First-principles data

The B_{Si}-Cl_{C} complex in 4H-SiC (4H polytype, charge -1, spin 1/2, on the hexagonal site of C and the quasi-cubic site of Si, about C1 symmetry, nucleus: C with 4 Si at 1.88 to 1.89 Å, 4.42 Å from the atom with the most spin) was studied in HSE06 hybrid DFT, where its A(¹³C) principal value (smallest in magnitude) equals 21.6 MHz, its intermediate-magnitude principal value of the ¹³C hyperfine tensor equals 21.7 MHz, its principal ¹³C hyperfine coupling constant of largest magnitude equals 26.1 MHz and its core contribution to A_iso(¹³C) equals -1.03 MHz.